Simulation summary

| formula | space group | case | theory | remark | result |
|---|---|---|---|---|---|
| hexagonal La2O3 | P-3m1 | Al on La's site next to Ge on La's site | r2SCAN | - | metastable (+1/0) charge transition level above the VBM 2.82 eV; metastable (0/-1) charge transition level above the VBM 1.82 eV |
| Ca₄Ru₂O₉ | P2₁/c, #14 | - | r2SCAN | - | net magnetization 0.00 Bohr magnetons per atom |
| Ho₃Ag₄Sn₄(100) | Immm, #71 | top layer Ho₃Ag₄Sn₄, then Ho₃Ag₄Sn₄ | r2SCAN | - | vertical relaxation of surface silver (negative towards the centre of the slab) -0.06 Å; vertical relaxation of surface holmium (negative towards the centre of the slab) -0.23 Å |
| BaLa2In2O7 | P42/mnm | - | r2SCAN with HSE06 band edges | - | p-type pinning energy E_pin(p) − E_VBM 0.81 eV; n-type pinning energy below the conduction band minimum 1.06 eV |
| NdCuS₂ | P2₁/c, #14 | zirconium at the neodymium position (Zr(Nd)), at the defect's most favorable μ limit | r2SCAN with HSE06 band edges | further charges may be stable | E_form at the VBM (q = +1) -0.20 eV; E_form at the VBM (q = -1) 3.72 eV |
| O3-sodium chromite(101̄1) | R3̄m, #166 | top layer a half layer of Na, then O, from the bulk band edges | HSE06 | - | EA -0.24 eV |
| Ni₇B₃(101̄0) | P6₃mc, #186 | top layer Ni, then 2 Ni | r2SCAN | - | surface energy γ 2.40 J m-2 |
| C₄H₆HgN₈(001) | I4₁/a, #88 | top layer a half layer of Hg, then N, 2 N (out of N₂H), CN, H (out of N₂H), H, H, C, a half layer of Hg and N, from the bulk band edges | HSE06 | - | E_vac − E_VBM 8.17 eV |
| orthorhombic carnegieite NaAlSiO₄ | - | boron at the silicon position (B(Si)), site 4a: 0.22 0.05 0.37 | r2SCAN with HSE06 band edges | further charges may be stable | zero-phonon line energy E_ZPL for capture of an electron by the defect with charge 0 3.45 eV; reorganisation energy λ for electron capture by a centre of charge 0 1.66 eV; avg. phonon energy (e⁻ capture at q = 0) 86 meV; lower limit on the Huang–Rhys factor for electron capture by a center of charge 0 19.2; classical NMP barrier (e⁻ capture, initial charge state 0) 0.49 eV; PL band maximum ħω_max for radiative capture of a CBM electron in charge state 0 1.79 eV |
| bixbyite In2O3 | Ia-3 | Mg on In's site next to a vacancy of In | HSE06 | - | complex binding energy for Fermi level in the middle of the gap (positive if bound) 0.68 eV; complex binding energy for neutral defects (positive if bound) 1.22 eV |
| YIrGe2 | Immm | (103) surface, ending in YGe2 over 2 Ge | r2SCAN | - | surface energy γ 1.19 J m-2 |
| PdAs2O6 | P-31m | (10-10) surface, ending in 2 O over As | r2SCAN | - | surface energy γ 1.23 J m-2 |
| V₃Ni | Pm3̄n, #223 | single silicon impurity atom | r2SCAN | it replaces Ni; with a chemical potential of -0.68 eV for the replaced atom | heat of solution ΔH_sol from the pure element -2.05 eV |
| Na₄MgTeO₆ | C2, #5 | oxygen self-interstitial (Oᵢ) | r2SCAN with HSE06 band edges | - | emission linewidth at room temperature for electron capture by the +1 charge state 0.81 eV |
| Y3O4Br | Cmcm | interstitial Y, in the growth that favours it most | r2SCAN with HSE06 band edges | - | midgap formation energy -0.58 eV |
| trinickel phosphide | Pnma, #62 | neutral missing nickel atom (v(Ni)), 8d site (0.17, 0.06, 0.62), Ni-rich conditions | r2SCAN | - | formation energy E_f 0.69 eV |